We ran r2SCAN+rVV10 on a free-standing Hf0.5Zr0.5O2 slab (parent phase: polar orthorhombic Pca21, orientation: (111), cation layers: 3) (polar axis [001], Hf planes alternating with Zr planes, adsorbed F⁻ (positive face) and F on O sites (negative face), each at a coverage of 1 per 45 Å²) (remark: not checked against measurements) and found that its surface stress f along the 7.14 Å cell axis (f > 0 for tension) is 4.43 N/m, its surface stress τ transverse to the 7.14 Å unit-cell edge (τ > 0 tensile) is 3.15 N/m and its magnitude of the surface stress fxy (x along the 7.14 Å cell edge) is 0.19 N/m.